DFT results

hexagonal BaNi9P5 (space group P63/mmc) | DFT-PBE | calculated k-mesh bandgap (can be wider than the actual bandgap, values under 0.1 eV given as 0) 0.00 eV
tetragonal Cs2KNiF5 (space group P4/mbm) | DFT-r2SCAN | calculated k-mesh bandgap (can be wider than the actual bandgap, values under 0.1 eV given as 0) 1.08 eV
orthorhombic EuHo2S4 (space group Pnma) | PBE+U (remark: 4f levels left out) | calculated k-mesh bandgap (can be wider than the actual bandgap, values under 0.1 eV given as 0) 1.29 eV
FeCoSi6P6 (space group P21) | DFT-PBE | calculated k-mesh bandgap (can be wider than the actual bandgap, values under 0.1 eV given as 0) 0.00 eV